- Na2TlBiIBr5 (P1): r2SCAN+D4 (remark: doubtful: it includes the strain energy of another functional's geometry) energy of mixing from Na2TlBiI6 and Na2TlBiBr6 in the R3 structure 6.952 meV/atom